Q: What does LAK ΔSCF on r²SCAN geometries give for a hydroxyl's O at an O vacancy holding two H (charge +2) in amorphous phase of In-Ga-Zn-O with 2:1:2 cation stoichiometry (remark: a learned potential made the glass; some sites aren't minima in HSE06; some sites include a lasting rearrangement of the glass)?
A: The O 1s binding energy shift scatter (1σ, 7 sites) is 0.31 eV.

Task: estimate the LAK ΔSCF on r²SCAN geometries result for a hydroxyl's O at interstitial H (charge +1) in amorphous phase of In-Ga-Zn-O with 2:1:3 cation stoichiometry (remark: a learned potential made the glass; some sites include a lasting rearrangement of the glass).
Answer: O 1s binding energy shift scatter (1σ, 29 sites) 0.39 eV